First-principles data

compound & case & theory & remark & anisotropic component (A∥ − A_iso)/2 of the ⁹¹Zr hyperfine tensor [MHz] \\
\hline
baddeleyite (ZrO₂) & substitutional Sc impurity at the Zr site neighboring a substitutional Ge impurity at the Zr site, charge 0, spin 1/2, about C1 symmetry, nucleus: Zr with 7 O at 2.04 to 2.29 Å, 6.73 Å from the atom with the most spin & r2SCAN on HSE06 geometries & a lower, rearranged state exists; the isotropic part lacks core polarization; in a test radical the isotropic part was over 25% off the all-electron value & -0.30 \\